Simulation summary

compound & space group & theory & remark & enthalpy of formation [eV per atom] \\
\hline
trigonal Ga₃AsSb₂ & P3̄m1, trigonal & HSE06 hybrid DFT & doubtful: it includes the strain energy of another functional's geometry & 0.02 \\
orthorhombic Ru₅Ta & Cmmm, orthorhombic & DFT (PBEsol) & - & -0.08 \\
trigonal HgMn₂Mg₃Te₆ & P3m1, trigonal & r2SCAN+rVV10 & not the ground state & -0.71 \\
monoclinic TaSn₂Se₄Te₂ & C2/m, monoclinic & r2SCAN+D3(BJ) & - & -0.43 \\
trigonal Hf₂TiS₄Se₂ & P3̄m1, trigonal & DFT-LDA & doubtful: it includes the strain energy of another functional's geometry & -1.43 \\
cubic Ge₃As₄ & Fd3̄m, cubic & DFT (PBEsol) & - & 0.23 \\
RbSnSb & R3m & PET-OMat-S+D3(BJ) (machine-learned potential) & - & -0.33 \\
Ba2Au3Si & Pmm2 & rMS-RPBEl & - & -0.64 \\
tetragonal AlAg₂BSe₄ & I4̄, tetragonal & DFT (PBEsol) & - & -0.31 \\
orthorhombic Ga₃InFe₂Mn₂ & Fmmm, orthorhombic & DFT (PBEsol) & not the ground state & 0.02 \\
tetragonal AlGa₆InN₈ & P4̄2m, tetragonal & PET-OMAD-S (machine-learned potential) & - & -0.62 \\
monoclinic Ga₂Li₂SeTe₃ & C2, monoclinic & PET-OMat-S (machine-learned potential) & - & -0.70 \\
trigonal AlGa₅PAs₅ & P3m1, trigonal & DFT (PBEsol) & - & -0.34 \\
Ti6Mo2Cu3Ni & I4mm & DFT (PBEsol) & - & -0.15 \\
hexagonal Al₃PtY₃Si₂ & P6̄2m, hexagonal & WC & - & -0.93 \\
Ca6SeTe5 & C2/m & AM05 & doubtful: it includes the strain energy of another functional's geometry & -1.67 \\
InGa2Sb3 & Pmm2 & DFT (PBEsol) & - & -0.09 \\
orthorhombic Zn₃SnSSe₃ & Pmm2, orthorhombic & DFT (PBEsol) & - & -0.50 \\
CdBeZn2O4 & I-42m & MS0 & doubtful: it includes the strain energy of another functional's geometry & -1.70 \\
cubic Ir₃RuSr₈ & Pm3̄m, cubic & PET-OMat-S (machine-learned potential) & - & 0.06 \\
tetragonal WCd₃N₄ & I4̄2m, tetragonal & PET-OMAD-S (machine-learned potential) & - & -0.04 \\
orthorhombic AgSrAsO₄ & Cmcm, orthorhombic & r2SCAN+D3(BJ)-ATM & - & -1.83 \\
rhombohedral ZnYPO & R3̄m, rhombohedral & DFT (PBEsol) & - & -1.94 \\
orthorhombic NbTi₃Si₂ & Cmmm, orthorhombic & HSE06 hybrid DFT & doubtful: it includes the strain energy of another functional's geometry & -0.59 \\
Hg3GeS4 & P1 & DFT-LDA & doubtful: it includes the strain energy of another functional's geometry & -0.28 \\
monoclinic La₃Sr₃P₃TeSe₂ & Cm, monoclinic & DFT-LDA & doubtful: it includes the strain energy of another functional's geometry & -1.68 \\
tetragonal Sn₃Mn₄Sr₄Ge & I4mm, tetragonal & DFT-LDA & not the ground state; doubtful: it includes the strain energy of another functional's geometry & -0.10 \\
orthorhombic W₄Si₃C & Fmm2, orthorhombic & AM05 & doubtful: it includes the strain energy of another functional's geometry & 0.10 \\
CaAgAs & I4/mmm & r2SCAN meta-GGA & - & -0.73 \\
Cs2BaMgI2Br4 & I4/mmm & MACE-MPA-0+D3(BJ) (machine-learned potential) & - & -1.99 \\
rhombohedral CaSrNCl & R3m, rhombohedral & PET-MAD-S 1.6 (machine-learned potential) & - & -1.76 \\
rhombohedral Bi₃Cd₂Mg₂K & R3̄m, rhombohedral & PET-OMat-S (machine-learned potential) & - & -0.20 \\